According to r2SCAN+rVV10, octylphosphonic acid adsorbed on pristine Ru(0001) (surface cell area 1.57 nm²) (remark: crowded by its periodic images) has an adsorption energy for molecular (undissociated) adsorption, negative if favourable of -2.33 eV.

At the optB88-vdW//r2SCAN+rVV10 level, Si2Cl6 adsorbed on a full inhibitor layer of aniline (bound by aniline → C6H6N* + ½ H2; 2.0 per nm²), less one molecule per cell, on pristine W(110) (surface cell area 1.48 nm²) (remark: not checked against measurements; a better pose may have been missed) shows an adsorption energy for molecular (undissociated) adsorption, negative if favourable of -0.87 eV.

At the r2SCAN+rVV10 level, H2 adsorbed on amorphous Si3N4 with 4.3 NH2 and 4.3 NH per nm², carrying the product of RuO4 → RuO4* (with new covalent bonds) (surface cell area 1.16 nm²) (remark: not checked against measurements; one patch of a glass that a learned potential made; the precursor's own reaction is doubtful; the slab has a lower form) shows an adsorption energy for molecular (undissociated) adsorption, negative if favourable of -0.09 eV.

According to ωB97M-V//r2SCAN+rVV10, CF3C2H4SH adsorbed on methylated a-SiO2 (SiOCH model) with 2.8 Si-CH3 and 1.4 OH per nm² (surface cell area 1.45 nm²) (remark: not checked against measurements; one patch of a glass that a learned potential made; the slab may have a lower form) has an adsorption energy for molecular (undissociated) adsorption, negative if favourable of -0.74 eV.

At the optB88-vdW//r2SCAN+rVV10 level, tetrakis(dimethylamido)zirconium adsorbed on a full inhibitor layer of acetic acid (bound by AcOH → C2H3O2* + ½ H2; 6.7 per nm²) on pristine Cu(111) (surface cell area 1.48 nm²) (remark: not checked against measurements) shows an adsorption energy for molecular (undissociated) adsorption, negative if favourable of -0.78 eV.

According to ωB97M-V//r2SCAN+rVV10, tetrakis(tert-butoxo)hafnium adsorbed on a full inhibitor layer of aniline (bound by aniline + OH* → C6H6N* + H2O; 4.2 per nm²), less one molecule per cell, on amorphous HfO2 with 6.7 OH/nm² (surface cell area 1.19 nm²) (remark: not checked against measurements; crowded by its periodic images; one patch of a glass that a learned potential made) has an adsorption energy for molecular (undissociated) adsorption, negative if favourable of -1.40 eV.

According to HSE06-D3(BJ)//r2SCAN+rVV10, MoCl5 adsorbed on a full inhibitor layer of methanethiol (bound by MeSH + OH* → CH3S* + H2O; 4.5 per nm²), less one molecule per cell, on amorphous Al2O3 with 7.2 OH/nm² (surface cell area 1.11 nm²) (remark: not checked against measurements; includes a rearrangement of the surface; one patch of a glass that a learned potential made; the slab has a lower form) has an adsorption energy for molecular (undissociated) adsorption, negative if favourable of -1.95 eV.

According to rev-vdW-DF2//r2SCAN+rVV10, bis(ethylcyclopentadienyl)ruthenium adsorbed on a full inhibitor layer of acetic acid (bound by AcOH + OH* → C2H3O2* + H2O; 4.1 per nm²) on amorphous TiO2 with 4.1 OH/nm² (surface cell area 1.46 nm²) (remark: not checked against measurements; one patch of a glass that a learned potential made) has an adsorption energy for molecular (undissociated) adsorption, negative if favourable of -0.89 eV.

According to r2SCAN+rVV10, aniline adsorbed on Mo(110) surface covered by half a monolayer of oxygen on triply coordinated sites in a (2×1) pattern (surface cell area 1.12 nm²) (remark: not checked against measurements) has an adsorption energy for molecular (undissociated) adsorption, negative if favourable of -1.38 eV.

According to optB88-vdW//r2SCAN+rVV10, bis(ethylbenzene)molybdenum adsorbed on a full inhibitor layer of 3-hexyne (bound by hexyne → C6H9* + ½ H2; 2.8 per nm²), less one molecule per cell, on clean (100)-oriented TiN surface (surface cell area 1.78 nm²) (remark: not checked against measurements; a structure isn't fully relaxed) has an adsorption energy for molecular (undissociated) adsorption, negative if favourable of -1.22 eV.

At the optB88-vdW//r2SCAN+rVV10 level, (1-ethyl-1,4-cyclohexadiene)(ethylbenzene)ruthenium adsorbed on AlN(0001) with 75% of the surface Al atoms bearing NH2 and 25% bearing NH3 (surface cell area 1.00 nm²) (remark: not checked against measurements; crowded by its periodic images; the polar slab has an unscreened field) shows an adsorption energy for molecular (undissociated) adsorption, negative if favourable of -1.17 eV.

At the HSE06-D3(BJ)//r2SCAN+rVV10 level, MoO2Cl2 adsorbed on hydroxylated monoclinic ZrO2(-111), with 4.5 bridging OH per nm² (1.33 nm² cell) (remark: not checked against measurements; includes a rearrangement of the surface) shows an adsorption energy for molecular (undissociated) adsorption, negative if favourable of -2.89 eV.